First-principles data

CuRh₅Sc₂B₂ [P4/mbm, #127], Li substitutional on Cu (LiCu), 1/4 substitution by vdW-DF2 => electronic density of states near the Fermi level (within about 0.4 eV) 0.473 states/eV per atom
PdPt₂Cr [P4/mmm, #123] by HISS => electronic density of states near the Fermi level (within about 0.4 eV) 0.534 states/eV per atom, spin polarisation of the electronic states near the Fermi level 52.82 %, largest local spin magnetic moment μ_spin 3.614 μ_B
TlPdLa [P31m, #157], Hg substitutional on Tl (HgTl), 1/9 substitution by r2SCAN => electronic density of states near the Fermi level (within about 0.4 eV) 0.629 states/eV per atom
Al₃NiPtRh [P4mm, #99] by PBEsol => electronic density of states near the Fermi level (within about 0.4 eV) 0.393 states/eV per atom
Mo₂Si₅C₇ [R3m, #160] by MS-PBEl => electronic density of states near the Fermi level (within about 0.4 eV) 0.256 states/eV per atom
AgLa₃Mg₂ [P4/mmm, #123], Zn substitutional on Ag (ZnAg), 1/4 substitution by v2-sregTM => electronic density of states near the Fermi level (within about 0.4 eV) 1.079 states/eV per atom
Zr₃S [I4̄, #82] by r²SCAN+SOC => electronic density of states near the Fermi level (within about 0.4 eV) 0.735 states/eV per atom
Rh₅AgSe₈ [I4̄m2, #119], neutral Rh-site vacancy (VRh) (6-fold site), 28-atom host supercell by HISS => electronic density of states near the Fermi level (within about 0.4 eV) 0.324 states/eV per atom
B2 MnPd [Pm-3m], Li substituting for Pd, 1 in 16 by PBEsol => electronic density of states near the Fermi level (within about 0.4 eV) 0.650 states/eV per atom, cell spin magnetic moment 0.000 μ_B, largest local spin magnetic moment μ_spin 3.851 μ_B
SrCa6Mg2 [P4/mmm], neutral Ca vacancy (site 2 of 3), 36-atom cell by r2SCAN => electronic density of states near the Fermi level (within about 0.4 eV) 1.038 states/eV per atom
EuAu2Ge2 [I4/mmm] by TM => electronic density of states near the Fermi level (within about 0.4 eV) 1.556 states/eV per atom, spin polarisation of the electronic states near the Fermi level 80.56 %, largest local spin magnetic moment μ_spin 6.408 μ_B
PtIrBaS₅O [P1, #1] by LDA => electronic density of states near the Fermi level (within about 0.4 eV) 0.622 states/eV per atom, spin polarisation of the electronic states near the Fermi level -2.16 %, largest local spin magnetic moment μ_spin 0.119 μ_B
AlIn₅N₄P₂ [P3m1, #156], Zn substitutional on In (ZnIn) (site 5 of 5), dopant: Zn, 5% by r²SCAN+SOC => electronic density of states near the Fermi level (within about 0.4 eV) 0.086 states/eV per atom
Nb₂CN [P6̄m2, #187] by r²SCAN+SOC => electronic density of states near the Fermi level (within about 0.4 eV) 0.380 states/eV per atom
ordered Hf₂In₀.₅Ga₀.₅ [P4/mcc, #124], neutral Hf on the Ga site (HfGa), 24-atom host supercell by HISS => electronic density of states near the Fermi level (within about 0.4 eV) 0.509 states/eV per atom
ordered GeS₁.₅Te₀.₅, 2D slab by HSE06 => electronic density of states near the Fermi level (within about 0.4 eV) 0.166 states/eV per atom
Sn₂AuPd₈ [Immm, #71] by SG4 => electronic density of states near the Fermi level (within about 0.4 eV) 0.484 states/eV per atom
AlGa₅N₃As₃ [P3m1, #156], Si substitutional on Ga (SiGa) (site 5 of 5), 1/15 substitution by PBEsol => electronic density of states near the Fermi level (within about 0.4 eV) 0.133 states/eV per atom
InCu₇ [Fm3̄m, #225], neutral Cu-site vacancy (VCu) (next to 12 Cu), 32-atom host supercell by HSE03 => electronic density of states near the Fermi level (within about 0.4 eV) 0.217 states/eV per atom
ordered Ta₀.₅Nb₀.₅N [P3̄m1, #164] by optB88-vdW => electronic density of states near the Fermi level (within about 0.4 eV) 0.300 states/eV per atom
Zr₅HfN₆ [P6̄m2, #187] by vdW-DF-C09 => electronic density of states near the Fermi level (within about 0.4 eV) 0.258 states/eV per atom
Al₅Cu₇Zr [Cm, #8], neutral Al-site vacancy (VAl) (next to 4 Al, 6 Cu and 2 Zr), 26-atom host supercell by HSE03 => electronic density of states near the Fermi level (within about 0.4 eV) 0.338 states/eV per atom
Co₆Zr₂B [Fm3̄m, #225], neutral Zr-site vacancy (VZr), 36-atom host supercell by PBEsol => electronic density of states near the Fermi level (within about 0.4 eV) 0.976 states/eV per atom, spin polarisation of the electronic states near the Fermi level -43.42 %, cell spin magnetic moment 14.2 μ_B, largest local spin magnetic moment μ_spin 0.787 μ_B
Zr3FeCo2Ga3 [P-62m] by MN15-L => electronic density of states near the Fermi level (within about 0.4 eV) 0.817 states/eV per atom, spin polarisation of the electronic states near the Fermi level -42.90 %, largest local spin magnetic moment μ_spin 2.468 μ_B
AuY₈Ge₅ [I4̄, #82] by HSE06 => electronic density of states near the Fermi level (within about 0.4 eV) 0.395 states/eV per atom
Ga₂CuV [P4/mmm, #123], neutral vanadium on the Ga site, 32-atom host supercell by LDA => electronic density of states near the Fermi level (within about 0.4 eV) 0.500 states/eV per atom
CuAl7 [P1], neutral Al vacancy (next to 11 Al and 1 Cu), 32-atom cell by r2SCAN => electronic density of states near the Fermi level (within about 0.4 eV) 0.327 states/eV per atom
Hf4ZrC2N3 [I4mm], neutral N vacancy (site 3 of 3), 50-atom cell by r²SCAN+SOC => electronic density of states near the Fermi level (within about 0.4 eV) 0.241 states/eV per atom
Ba4Mg5La [P4/mmm], neutral H interstitial, 40-atom cell by r²SCAN+D4 => electronic density of states near the Fermi level (within about 0.4 eV) 0.910 states/eV per atom
Ga₆CoBa [P4/mmm, #123], Ni substitutional on Co (NiCo), 1/4 substitution by PBEsol => electronic density of states near the Fermi level (within about 0.4 eV) 0.451 states/eV per atom
Ni₆SbTe₂ [I4mm, #107], Br substitutional on Te (BrTe) (8-fold site), 1/8 substitution by HSE06 => electronic density of states near the Fermi level (within about 0.4 eV) 0.444 states/eV per atom
Rh₃NiMo₄Ti₈ [Pm3̄m, #221] by r2SCAN => electronic density of states near the Fermi level (within about 0.4 eV) 0.713 states/eV per atom, E_mix (ref. Ti₂MoNi and Ti₂MoRh, both Fm3̄m) -4.088 meV per atom